Simulation summary

Calculations on a La_{Hf}-La_{Zr} pair in ordered Hf0.5Zr0.5O2 in Pc, no. 7 (polar orthorhombic phase, Hf and Zr in alternate (001) planes, charge -1, spin 1/2, about C1 symmetry, nucleus: La with 8 O at 2.21 to 3.02 Å, part of the defect, 4.71 Å from the atom with the most spin) with DD-PBE0 on HSE06 geometries (remark: this charge is never the stable one; the defect's images may have set the spin's place; the isotropic part lacks core polarization) yield a ¹³⁹La Fermi contact hyperfine coupling of 28.5 MHz and a ¹³⁹La dipolar hyperfine term A_dip (A∥ = A_iso + 2A_dip) of 15.5 MHz.
Calculations on a Sc_{La} center in A-La2O3 (charge -1, spin 1/2, about Cs symmetry, nucleus: La with 7 O at 2.33 to 2.77 Å, 6.73 Å from the atom with the most spin, mean of 2 alike) with DD-PBE0 on HSE06 geometries (remark: hardly checked against measurements for such a metal; the cell is far too small for this state; the orbital term is left out, and may be large; the isotropic part lacks core polarization) yield a ¹³⁹La Fermi contact hyperfine coupling of 14.0 MHz and a ¹³⁹La dipolar hyperfine term A_dip (A∥ = A_iso + 2A_dip) of -0.25 MHz.
With r2SCAN on HSE06 geometries, we obtain for La on Hf's site next to Ta on Hf's site in monoclinic HfO2 in P21/c (charge -1, spin 1/2, about C1 symmetry, nucleus: La with 7 O at 2.25 to 2.45 Å, part of the defect, 3.35 Å from the atom with the most spin) (remark: hardly checked against measurements for such a metal; the isotropic part lacks core polarization) a ¹³⁹La Fermi contact hyperfine coupling of -1.09 MHz and a ¹³⁹La dipolar hyperfine term A_dip (A∥ = A_iso + 2A_dip) of 0.45 MHz.